Simulation summary

An O atom (bonded to 1 In and 2 Ga; 3.32 Å from the defect) at an O vacancy (charge +2; the missing O was bonded to 3 In; nearest metals In at 2.3 Å, In at 2.5 Å, In at 2.7 Å, In at 3.2 Å and Ga at 3.5 Å) in InGaZnO4 quenched into the amorphous state at 270 K ps⁻¹ was studied in r2SCAN (remark: such values missed their lab check; a learned potential made the glass), where its ¹⁷O NMR quadrupolar coupling parameter C_Q equals 6.73 MHz and its η (EFG) equals 0.49.